Crystal, Symmetry, System, Method, IP [eV]
BaMg2Bi2, "P-3m1, trigonal", (01-11) face, r²SCAN+rVV10, 3.84
Sr2O(O2), C2/m, (10-1) surface, r²SCAN+rVV10, 4.38
Tl2BaF4, I4/mmm, (001) surface, r²SCAN+rVV10, 5.70
geikielite (MgTiO3), "R-3, rhombohedral", (10-14) face, DFT-r2SCAN, 7.20
Al3BPN3, "P3m1, trigonal", (11-20) face, DFT-r2SCAN, 4.54
Ruddlesden–Popper Cs2SnI2Cl2, I4/mmm, (001) surface, vdW-DF-cx, 4.63
BaCeAs2, "R-3m, rhombohedral", (10-14) face, r²SCAN+rVV10, 3.91
ordered Sc0.5Al0.5N, "R-3m, rhombohedral", (10-14) face, DFT-r2SCAN, 4.13
LiMgAs, F-43m, (110) surface, r²SCAN+rVV10, 4.76
HfSiO4, "I4_1/amd, tetragonal", (100) face, DFT-r2SCAN, 7.80
ScInS2, P63/mmc, (0001) surface, r²SCAN+rVV10, 4.73
ThNH, P42/mmc, (102) surface, r²SCAN+rVV10, 4.37
Tl2SnO3, Cmcm, (100) surface, DFT-r2SCAN, 4.64
half-Heusler LaPdBi, -, (100) face, r²SCAN+rVV10, 3.60
CdIBr, P-3m1, (0001) surface, r²SCAN+rVV10, 6.51
Cs2Cu4O3, "C2/m, monoclinic", (001) face, r²SCAN+rVV10, 2.01
Ba2ZnBiN, P21/m, (001) surface, r²SCAN+rVV10, 2.40
antifluorite K2PdCl6, -, (111) face, r²SCAN+rVV10, 7.10
GaTeBr, "Pnnm, orthorhombic", (010) face, r²SCAN+D4, 6.63
Ba2MgB6O12, R-3, (01-15) surface, r²SCAN+rVV10, 5.92
Li3BiO3, "P-3, trigonal", (0001) face, r²SCAN+D4, 4.87
SrInGeH, "P3m1, trigonal", (11-20) face, r²SCAN+rVV10, 4.15
Pb2SCl2, "P-3m1, trigonal", (0001) face, r²SCAN+rVV10, 6.86
TiOBr2, "C2/m, monoclinic", (001) face, r²SCAN+rVV10, 7.11
LaB4N5, P21, (10-2) surface, r²SCAN+rVV10, 3.58
RbNa3Li2Sb2, R-3m, (0001) surface, r²SCAN+rVV10, 1.76
YTeCl, "Pmmn, orthorhombic", (001) face, vdW-DF-cx, 5.36
Ba2TeO5, Pnma, (001) surface, DFT-r2SCAN, 4.12
BOF, "Pmn2_1, orthorhombic", (010) face, r²SCAN+D4, 10.75
AcAgO2, R-3m, (01-12) surface, DFT-r2SCAN, 4.39
MgInF3, Pm-3m, (100) surface, r²SCAN+rVV10, 5.50